{"formula": "TiSnSe4", "sg": "P3m1", "case": "+1.5% [0001] uniaxial strain", "xc": "LDA", "energy relative to the unstrained cell [meV/atom]": 0.147, "uniaxial stress, positive in tension [GPa]": 0.393}
{"formula": "Ba2Fe4P3Br3", "sg": "Amm2", "case": "-3% uniaxial strain along [100]", "xc": "PET-OMat-S (machine-learned potential)", "energy relative to the unstrained cell [meV/atom]": 4.244, "uniaxial stress, positive in tension [GPa]": -2.034}
{"formula": "Cs4SnPb3Br12", "sg": "Im-3m", "xc": "GGA-PBEsol", "electron effective mass [electron masses]": 0.17}
{"formula": "Eu2CrMnSb4", "sg": "Imm2", "xc": "r²SCAN", "volume [Å³ per atom]": 26.4}
{"formula": "SrFeCO2", "sg": "P4/mmm", "case": "FM state", "xc": "LDA", "magnetic moment [μB per atom]": 0.34}
{"formula": "ZrVTi2Ge2Si6", "sg": "C2", "xc": "PET-OMat-S (machine-learned potential)", "remark": "without LO-TO splitting", "highest zone-center phonon [cm⁻¹]": 385}
{"formula": "InGaO2", "sg": "P63/mmc", "xc": "PBE+D4", "volume [Å³ per atom]": 13.0}
{"formula": "Sn2GeSiO8", "sg": "P2/m", "case": "+4.5% (001) biaxial strain", "xc": "MS2", "calculated band gap [eV]": 1.36}